an extra Mg atom in amorphous sp²-bonded BN, charge 0, mean over cells' lowest sites
functional: PBEsol on r2SCAN geometries
remark: not checked against measurements; the glass is a bond-switching model; the glass settled further in some cells; this method may prefer other sites
solution energy with respect to elemental bulk Mg: -1.86 eV
E_sol vs. isolated Mg atom: -3.57 eV

MeCHO adsorbed on bare W(110), undissociated, 0.88 molecules/nm²
functional: r2SCAN+rVV10
length of the shortest adsorbate-to-surface C-W bond: 2.29 Å
length of the shortest adsorbate-to-surface O-W bond: 2.06 Å
length of the shortest adsorbate-to-surface H-W bond: 1.96 Å
largest C-O bond length change upon adsorption: 0.250 Å
largest C-H bond length change upon adsorption: 0.059 Å
largest C-C bond length change upon adsorption: 0.023 Å

Σ5 (210)[001] symmetric tilt grain boundary in CsCl-type RhAl
functional: RPBE
remark: not checked against measurements
σ_GB (grain boundary energy): 1.451 J m-2

cubic cobalt disilicide (space group Fm3̄m), missing cobalt atom (v_{Co})
functional: r2SCAN + dilute-defect thermodynamics
remark: not checked against measurements
low-temperature effective formation energy at exact stoichiometry: 0.88 eV

Al,Sc-codoped m-Hf₀.₅Zr₀.₅O₂ (P21/c), 6.25% Al and 6.25% Sc per cation site, compensating V_O on 3.12% of O sites, σ = 0, single SQS configuration, Hf₁₄Zr₁₄Al₂Sc₂O₆₂
functional: r2SCAN+rVV10
unit-cell angle β: 98.8 degrees
cell volume per cation: 34.12 Å³

SiClI on Si-terminated tetragonal WSi₂(112)
functional: RPBE//rev-vdW-DF2
remark: the same calculation in rev-vdW-DF2 missed its lab check
formation energy referenced to gas-phase HCl, SiH₄, HI and H₂: -1.56 eV

cubic gallium arsenide (space group F4̄3m), Cu on Ga's site at the As core of the 30° Shockley partial, Burgers vector 1/6⟨112⟩, line along ⟨110⟩, glide plane (111), core structure: glide set, with its core atoms paired along the line, one defect per 16.0 Å of line
functional: dielectric-dependent r2SCAN hybrid on r2SCAN geometries
remark: the same calculation in r2SCAN missed its lab check in Si; includes the potential of a charged line, which depends on the cell
dislocation binding energy of the defect with charge -2, positive if attractive: 0.67 eV

amorphous mixed oxide of indium, gallium and zinc in the atomic proportions 3:2:1, Ga atom (bonded to 4 O; 3.39 Å from the defect) at an O vacancy (charge 0; the missing O was bonded to 2 In and 1 Zn; nearest metals In at 1.6 Å, In at 2.3 Å, Ga at 2.8 Å, Zn at 2.9 Å and Ga at 3.4 Å)
functional: r²SCAN
remark: not checked against measurements; a learned potential made the glass; with the core hole its sign may differ
Ga 1s binding energy shift in the initial-state approximation, relative to the Ga mean in the pristine film: -0.32 eV
initial-state chemical shift of the Ga 1s XPS binding energy from the same atom's defect-free value: 0.34 eV

non-crystalline silicon oxycarbide containing 9 atom % C but no H (simulation cell Si₄₂C₁₀O₆₄), one Xe atom
functional: r2SCAN on r2SCAN+rVV10 geometries
remark: not checked against measurements; the glass is a bond-switching model; in some cells the top is approximate, as no saddle converged
5-cell median of the bottleneck energy on the easiest permeation path through the glass, relative to the permeant in vacuum: 2.42 eV
median diffusion barrier over 5 cells (highest point on the lowest-barrier path through the glass, relative to the lowest-energy site): 2.49 eV

ferroelectric o-phase (Pca21) Hf₀.₅Zr₀.₅O₂ (111) layer between two grounded Ru (0001) contacts, 6 cation planes thick, ordered alloy, hcp Ru strained to fit the film, abrupt single-domain model, polarization counted from cubic fluorite, with 1/2 N added for each outermost cation at its top interface, at the bottom electrode
functional: TASK on r2SCAN+rVV10 geometries
remark: the same calculation in r2SCAN+rVV10 missed its lab check; includes any change in the interface's bonding
electron barrier with polarization pointing away from the electrode minus that with it pointing toward the electrode: -0.17 eV

amorphous mixed oxide of indium, gallium and zinc in the atomic proportions 3:1:1, Zn atom (bonded to 4 O at 1.97 to 2.11 Å), quenched structure 3, no defects
functional: HSE06 on r2SCAN geometries
remark: such values missed their lab check; a learned potential made the glass
QCC C_Q for Zn-67: 35.5 MHz

isolated neutral P–Zr atom pair, lowest electronic state found, relative to the separated-atom limit
functional: scalar-relativistic Hartree-Fock
remark: not checked against measurements
E_int at R = 1.8 Å: 2.555 eV
E_int at R = 2 Å: 0.047 eV

gas-phase dissociative electron attachment e⁻ + SeH(SMe) → SeH⁻ + SMe
functional: B2GP-PLYP-D3(BJ)//ωB97X-D3(BJ)
remark: not checked against measurements
thermodynamic threshold energy at 0 K: 0.21 eV

one Re atom on free-standing graphene with a divacancy whose 4 rim atoms each carry one H
functional: r2SCAN+rVV10
remark: not checked against measurements; a trap on the path costs more to leave; the highest hop lies on one face, not in the crossing; assumes that the spin changes freely; leaving the opening costs more
cross-layer diffusion barrier starting at the landing site: 0.36 eV

gaseous CrMe⁻, quintet, anion of: methylchromium
functional: PBE0-D3(BJ)//ωB97X-D3(BJ)
spin-state splitting E_el(septet) − E_el(quintet): 0.11 eV

Si(110):H (one H per top Si atom) after 9.6 nm⁻² of the H is displaced by F, removal of one surface atom as SiF4(g), in-plane supercell area: 1.25 nm2
functional: RPBE//r2SCAN+rVV10
remark: not checked against measurements; an upper bound
lowest-energy removal cost among the sites examined, any ligands taken off the surface: 1.83 eV

zinc-blende silicon carbide, tungsten in an interstitial position (Wᵢ)
functional: G0W0@r2SCAN + r2SCAN relaxation energies
remark: a lower state may be missing; spin-orbit coupling matters here, and is left out; less sure for a partly filled d or f shell; an unsure finite-size correction; not converged with the cell's size; not checked against measurements
ε(+4/+3) − E_v: 0.33 eV

β-ZrF₄ (100) surface, reaction Zr(C2H5)3* + F* + C2H6(g) → Zr(C2H5)4* + HF(g) at a top Zr atom (originally bonded to 6 F), in-plane supercell area: 1.54 nm2
functional: RPBE//r2SCAN+rVV10
remark: not checked against measurements
ligand uptake energy (negative = exothermic): 3.70 eV

Ga-site-doped GaAs (F-43m) with 6.9×10²⁰ Sn atoms per cm³ (3.12% of that sublattice), periodic neutral impurities, r2SCAN lattice of the undoped host, spin-orbit coupling neglected
functional: LAK on r2SCAN geometries
remark: not checked against measurements
band velocity renormalization v/v_undoped at the Fermi surface (corrected for Brillouin-zone folding): 0.96
Bloch spectral weight of the unfolded band at the Fermi level E_F: 78 %
proportion of the band's wavefunction weight on Sn sites at E = E_F: 10 %
wavefunction weight of the undoped band on the replaced atom at k_F: 1.9 %

amorphous SiO₂ surface bearing 4.1 Si-CH₃ groups per square nanometer, etch step (*O)2Si(CH3)2 + HF(g) + HF(g) → (*O)2SiF(CH3) + CH4(g) + HF(g) (HF replacing CH3, with a second HF as the proton's relay), Si site with initial bond lengths Si-O 1.64, 1.65 Å and Si-C 1.84, 1.85 Å, breaking the 1.85 Å bond, 1.45 nm² cell
functional: RPBE//r2SCAN+rVV10
remark: not checked against measurements; a better way to the gas may need less; may include the release of crowding strain; one patch of a glass that a learned potential made; one site of one small amorphous model
E(both gaseous products desorbed) − E(both adsorbed): -0.19 eV

unsupported 5-cation-layer Hf₀.₅Zr₀.₅O₂ (111) slab cleaved from the monoclinic P21/c phase, Hf and Zr on alternating planes, each surface covered with 4 HF per 49 Å² cell
functional: r2SCAN on r2SCAN+rVV10 geometries
remark: not checked against measurements; sensitive to the arrangement of H
magnitude of the vacuum-level step across the film: 0.05 eV

free-standing (112) slab of tetragonal (P42/nmc) ZrO₂ with 8 cation layers, indexed with a = 3.6 Å, b = 3.6 Å, c = 5.2 Å, O adatoms in a peroxo configuration, 3 per 37 Å² cell on each face
functional: r2SCAN+rVV10
remark: not checked against measurements; rough
triplet energy relative to the singlet: 3.5 eV

InGaZnO₄ in the amorphous state, O atom (bonded to 3 Ga and 1 Zn; 2.65 Å from the defect) at an O vacancy holding one H (charge +1; as H on metal; the missing O was bonded to 1 In, 2 Ga and 1 Zn; nearest metals Ga at 1.9 Å, Zn at 2.1 Å, In at 2.3 Å, Ga at 2.5 Å and Ga at 2.9 Å)
functional: LAK on r2SCAN geometries
remark: such values missed their lab check; a learned potential made the glass
¹⁷O NMR quadrupolar coupling parameter C_Q: -2.86 MHz

loss of F⁻ from gaseous CoFCl⁻ to give CoCl
functional: ωB97M-V//ωB97X-D3(BJ)
remark: not checked against measurements
dissociation energy D_0: 3.94 eV

non-crystalline Si₃N₄ with areal densities of 4.3 fluorine atoms/nm² and 4.3 NH groups/nm², etch step (*N)3SiF + HF(g) → (*N)2SiF2 + *NH (HF breaking the Si-N back bond), central Si with r(Si–F) = 1.58 Å and r(Si–N) = 1.73, 1.77, 1.80 Å before reaction, scissile bond 1.80 Å, A_cell = 1.16 nm²
functional: transition-state theory on RPBE//r2SCAN+rVV10
remark: r2SCAN+rVV10 missed its lab check on barriers; its edge-sharing tetrahedra may be unusually reactive; one patch of a glass that a learned potential made; one site of one small amorphous model; the surface is metastable, as it has a lower form
log10 of the reaction rate per free site in s⁻¹ from the gas phase at 1 Torr and 25 °C: -14.0
log10 of the reaction rate per free site in s⁻¹ from the gas phase at 1 Torr and 250 °C: -7.0
log10 of the reaction rate per free site in s⁻¹ from the gas phase at 1 Torr and 600 °C: -3.2
log10 of the elementary-step rate constant in s⁻¹ from the adsorbed state at T = 25 °C: -7.9
log10 of the elementary-step rate constant in s⁻¹ from the adsorbed state at T = 250 °C: 0.5

OH-containing amorphous SiO₂ (OH/Si molar ratio 1/6, cell composition Si₃₆O₇₅H₆), one H2O molecule, single-cell bottleneck in a ring containing 7 silicon and 7 oxygen atoms, center-to-nearest-atom distance 2.25 Å in the pristine glass, closest approach 1.62 Å between H and O
functional: r2SCAN+rVV10
remark: the glass is a bond-switching model; a lower path may be missing
hopping distance for the barrier crossing: 2.4 Å
maximum host-atom displacement between the endpoints of the migration step: 1.2 Å
single-jump E_a from the less stable side (coarser settings): 0.42 eV
ΔE‡ for that one hop from the deeper to the shallower site (coarser settings): 0.45 eV

Rh(O)H → RhH + O (gas phase)
functional: CCSD(T)//ωB97X-D3(BJ)
remark: not checked against measurements; some of this molecule's thresholds have a large triples correction
bond strength (BDE, 0 K): 3.83 eV

amorphous Ga-Zn oxide (Ga:Zn = 5:1), O atom (bonded to 3 Ga; 3.59 Å from the defect) at an O vacancy holding one H (charge +1; as H on metal; the missing O was bonded to 3 Ga; nearest metals Ga at 1.8 Å, Ga at 2.0 Å, Ga at 2.0 Å, Zn at 3.2 Å and Ga at 3.4 Å)
functional: LAK on r2SCAN geometries
remark: such values missed their lab check; a learned potential made the glass; includes a lasting rearrangement of the glass
¹⁷O NMR quadrupolar coupling parameter C_Q: -3.74 MHz

isolated neutral Zr–Tc atom pair, lowest electronic state found, relative to the separated-atom limit
functional: scalar-relativistic ωB97M-V
remark: not checked against measurements
E_int at R = 0.7 Å: 840.0 eV
E_int at R = 0.8 Å: 508.7 eV
E_int at R = 0.9 Å: 303.2 eV
E_int at R = 1 Å: 179.5 eV
E_int at R = 1.1 Å: 106.0 eV
E_int at R = 1.2 Å: 61.77 eV

bare TiN(100), trimethoxy(phenyl)silane adsorbed, 1.16 nm² cell
functional: transition-state theory on optB88-vdW//r2SCAN+rVV10
remark: not checked against measurements; crowded by its periodic images
Arrhenius activation energy of molecular desorption at 250 °C: 2.20 eV
log10 of the rate coefficient for molecular desorption in s⁻¹ at 150 °C: -3.4
log10 of the rate coefficient for molecular desorption in s⁻¹ at 250 °C: 1.6
log10 of the rate coefficient for molecular desorption in s⁻¹ at 350 °C: 5.0
log10 of the rate coefficient for molecular desorption in s⁻¹ at 450 °C: 7.4

fourth transition state in the aqueous cleavage of the Si-O bond of SiF3-OSi(CH3)3 (a cluster model of a silylated oxide or low-k film) by water (helped by H3PO4), 3 further explicit waters, etchant at 1 mol/L, associative path; at this point: Si-O breaks
functional: B3LYP-D4/C-PCM
d(Si–O) for the bond to the leaving group: 2.177 Å
imaginary frequency magnitude: 144 cm⁻¹

bond breaking in a free TeS molecule to give neutral Te and S atoms
functional: CCSD(T)//ωB97X-D3(BJ)
remark: not checked against measurements
bond strength (BDE, 0 K): 3.13 eV